DFT results

Tl2Ga2SSe3 in P3m1, P substituting for Se (site 2 of 3), 16.7% P
functional: PBE+D3(BJ)
lattice parameter a: 3.915 Å
unit-cell edge length c: 15.90 Å
mean distance between the dopant and its 3 nearest neighbours: 2.332 Å
volumetric strain based on volume per atom: -1.662 %

IrCoGeSi, (100) film, about 14 Å thick (on the ordered crystal's own axes), with Ti for the outermost Ge
functional: PBE
work function: 3.91 eV

C15 ZrZn2, neutral Zn_Zr, supercell of 24 atoms, under zirconium-rich conditions
functional: r²SCAN
defect formation energy: 1.02 eV

Ni4BiAs3P4 in P1, triclinic
functional: AM05
near-Fermi-level density of states (DOS, window half-width ≈ 0.4 eV): 0.323 states/eV per atom